Calculated properties

compound	space group	system	theory	remark	E$_{form}$ [eV/atom]
FeCoPt	I4mm	-	MACE-MPA-0 (machine-learned potential)	-	-0.09
La2MnCoGe2	P-4m2	-	DFT-PBE	doubtful: it includes the strain energy of another functional's geometry	-0.51
TiAlW$_4$	Cmme	m/n superlattice, m = 2, n = 2	PET-OMat-S (machine-learned potential)	-	-0.01
NiAuMgZn	P4/mmm	m/n superlattice, m = 2, n = 2	MACE-MPA-0 (machine-learned potential)	-	-0.27
Hf$_2$Zr$_2$NbVN$_6$	P3m1	m/n superlattice, m = 1, n = 1	DFT-PBE	not the ground state	-1.43
ordered W$_{0.5}$Mo$_{0.5}$SeS	P$\bar{6}$m2	m/n superlattice, m = 2, n = 2	r2SCAN+rVV10	-	-0.82
BaEuCoAgAs$_2$	Pmm2	m/n superlattice, m = 1, n = 1	DFT-PBEsol	-	-0.61
K$_2$AgAs	Cmcm	-	optB88-vdW	doubtful: it includes the strain energy of another functional's geometry	-0.47
ordered Na$_{0.5}$Li$_{0.5}$SbSe$_2$	Pmm2	m/n superlattice, m = 1, n = 1	MACE-MPA-0 (machine-learned potential)	-	-0.63
Mn2CuCoSn2	P-6m2	-	DFT-PBEsol	doubtful: it includes the strain energy of another functional's geometry	0.09
TaW3	R-3m	-	DFT-PBE	-	-0.07
AgAuO	Cmme	-	DFT-PBE	doubtful: it includes the strain energy of another functional's geometry	-0.03